Computed values

| Formula | System | Functional | Remark | Ga 2p3/2 BE (vs. E_vac of the adsorbate-free surface, one-point calibration to experiment) [eV] |
|---|---|---|---|---|
| GaN(10-10), with one NH2 on each top Ga and one H on each top N | surface Ga atom (bonded to 3 N, and to O of the adsorbate; 1.9 Å below the adsorbate-free surface's top heavy atom) beside reacted O3 (split into H2NO (with NH2 from the slab, with no bond to the surface) and O2 (on Ga)), coverage 1.01 per nm² | PBEsol ΔSCF on r2SCAN+rVV10 geometries | its lab check passed, but had no case like this; its calibration, in a metal, may not carry over; other products may be lower | 1120.99 |
| pristine (010) facet of β-phase Ga2O3 | surface Ga atom (bonded to 2 O, and to 2 F of the adsorbate; 0.2 Å below the adsorbate-free surface's top heavy atom) beside reacted NF3 (split into NO (with O from the slab, with no bond to the surface) and 3 × F (on Ga)), coverage = 0.73/nm2 | PBEsol ΔSCF on r2SCAN+rVV10 geometries | its lab check passed, but had no case like this; the surface is metastable, as it has a lower form; its calibration, in a metal, may not carry over; other products may be lower | 1124.09 |